Computed values

MgGeN2 (P3m1), (11-20) surface, 6.4 Å film
functional: PBEsol+D3
surface energy: 1.55 J/m²

Ga₂GeSiO₇ (Cm), (010) facet, 4.1 Å thin film
functional: PBE+D3(BJ)
surface energy: 1.85 J/m²

TiGe₂O₆ (C2), (001) facet, 5.8 Å thin film
functional: LDA
surface energy: 1.59 J/m²

TiTaGe2Si2 (F222), (110) surface, 4.2 Å film
functional: LDA
surface energy: 1.63 J/m²